Calculated properties

According to transition-state theory on r²SCAN+rVV10, the reaction P-O + H2O → P-OH + H-O of one molecule with one P-O bond in phosphosilicate glass (PSG) with P:Si = 1:8 (Si32P4O74 model) (a single typical 1.59 Å bond between the attacked P (bound to 4 O) and the leaving O (bound to 2 P, bond angle 133°)) (remark: not checked against measurements; the glass is a bond-switching model; may be several orders of magnitude too high; the highest of 2 saddles; the H passes by way of another atom; a higher saddle may lie on the way; no tunnelling or back reaction) has a log10 of the rate constant in s⁻¹ (once the molecule is beside the bond, 25 °C) of -21.5 and a log10 of the rate per bond in s⁻¹ (in equilibrium with the gas at 1 bar, 25 °C) of -21.6.
According to PBE0-D3(BJ), the gas-phase reaction PdI → Pd + I (remark: not checked against measurements) has a bond dissociation enthalpy at 298 K of 203.5 kJ/mol and a reaction entropy at 298 K and 1 bar of 79 J/(mol K).
At the ωB97X-D3(BJ) level, gaseous NiS⁺ (quartet, cation of: nickel monosulfide) shows a zero-point energy of 0.023 eV and a harmonic wavenumber of 368 cm-1.
According to ωB97M-V//PBE0-D3(BJ), gaseous AlF has a ground-state spin multiplicity of 1.